Simulation summary

ωB97X-D3(BJ) predicts that the gas-phase silylation NbH3Cp2 + Si2H6 → NbH2(SiH3)Cp2 + SiH4 has a length of the first reactant's niobium–hydrogen bond undergoing reaction of 1.74 Å, a Mayer's bond order for the reacting niobium-hydrogen bond in the first-listed reactant of 0.85, a Hirshfeld charge of Nb in the first reactant of 0.41 e, a d(Si–Si) of the reacting bond in the second reactant of 2.33 Å, a Mayer bond order of the reacting Si–Si bond in the second reactant of 0.95 and a q_Hirshfeld(Si) at the reaction site in reactant 2 of 0.2 e.
ωB97X-D3(BJ) gives the gas-phase ligand exchange Nb(N(CH3)2)5 + BH3 → NbH(N(CH3)2)4 + BH2N(CH3)2 a newly formed Nb–H bond distance in product 1 of 1.74 Å, a Mayer bond order between the newly bonded Nb and H atoms in the first product of 0.91, a Hirshfeld charge of Nb in the first product of 0.76 e, a B-N bond length in the second product (bond formed by the reaction) of 1.39 Å, a second-product Mayer bond order for the newly created B–N bond of 1.45 and a Hirshfeld charge on B in the second product of 0.10 e.